Tl₂La₅ (space group No. 62); r²SCAN; density 7.61 g/cm³; energy above competing phases 10 meV/atom; cohesive energy 3.77 eV/atom; states at Fermi level 0.81 per eV per atom